Computed values

1. Ba1 S1 Se1 Sr2 Te1 (space group P1), (2,2) superlattice: MACE-MPA-0+D3(BJ) (machine-learned potential) atomic volume 33.2 Å³/atom
2. ScGaN2 (space group Pmc21): r²SCAN atomic volume 12.9 Å³/atom
3. MgLaGa4 (space group F-43m): MACE-MPA-0 (machine-learned potential) atomic volume 20.9 Å³/atom
4. Mg$_2$TiVIr$_2$Zn$_2$ (space group P$\bar{4}$m2), superlattice with 1/1 periodicity: SG4 atomic volume 14.5 Å³/atom